Calculated properties

Formula, Space group, Case, Theory, Remark, "Defect–dislocation interaction energy at EF = Eg/2 above the VBM, attraction counted as positive, charge 0 at the core and -1 in bulk [eV]"
Si, Fd-3m, "substitutional Ni on the Si site at the Lomer dislocation core, Burgers vector 1/2⟨110⟩, line along ⟨110⟩, glide plane (001), core structure: 5/7 ring, one defect per 15.4 Å of line", dielectric-dependent r²SCAN hybrid on r²SCAN geometries, the same calculation in r2SCAN missed its lab check; the crystal between the cell's cores is strongly sheared, 1.08